DFT results

1. hexagonal Mg$_{3}$Sc$_{3}$CuGe$_{2}$ in P-62m, no. 189, (10-10) slab, 12.1 Å thin film: vdW-DF-C09 work function 2.85 eV
2. TiTaC2 in R-3m: PBEsol density of states within about 0.4 eV of the Fermi level 0.280 states/eV per atom